Simulation summary

At the HSE06 level, N13O3W9 (space group Cm, no. 8) shows a theoretical minimum vertical gap between the valence and conduction bands of 1.08 eV, a mass per unit volume of 12.10 g cm⁻³ and an energy relative to the most stable decomposition products of 82 meV/atom.

At the r2SCAN level, scandium molybdenum nitride (ScMoN2) (space group P63/mmc, no. 194) shows a mass per unit volume of 6.67 g cm⁻³, an energy relative to the most stable decomposition products of 100 meV/atom, an E_coh of 6.08 eV/atom and a N(E_F) of 0.34 per eV per atom.